Computed values

| Formula | System | Method | Remark | net GPC (Co, 100 °C) [atoms/nm²] | net GPC (Si, 100 °C) [atoms/nm²] |
|---|---|---|---|---|---|
| thermal ALD of CoSi<sub>2</sub> on Co/Si-terminated CoSi<sub>2</sub>(110) using Co(acac)3 followed by SiH<sub>4</sub> | doses: 10 Pa for 2 s then 100 Pa for 10 s, with 5 s purges, acac: acetylacetonate | a mean-field microkinetic model on rev-vdW-DF2 (worse than guessing on published processes) | this model missed its lab check; the model has no sink for the precursor's carbon, so any that stays limits growth; no growth of CoSi2, with solid C favoured; that may be false, as this functional puts deposition too far uphill; not yet steady | 0.00 | 0.0091 |